Simulation summary

InSnSb2 in Cmmm | LDA | V/N: 27.7 Å³ per atom
orthorhombic PdCu5 intermetallic in No. 65 | PBEsol | V/N: 11.9 Å³ per atom
orthorhombic Zr5Sn intermetallic in No. 65 | PET-OMat-S (machine-learned potential) | V/N: 22.7 Å³ per atom
orthorhombic Ta2ZnAl intermetallic in No. 38, +2% (001) biaxial strain | PBEsol | V/N: 16.4 Å³ per atom
tetragonal TiTaCu intermetallic in No. 129 | HISS | V/N: 15.6 Å³ per atom
Rb3AuI2 in Immm | HSE06 | V/N: 49.9 Å³ per atom
cubic Mg2Sc6CO in No. 225 | AM05 | V/N: 18.4 Å³ per atom
rhombohedral Sc2GeO4 in No. 166 | rVV10 | V/N: 14.7 Å³ per atom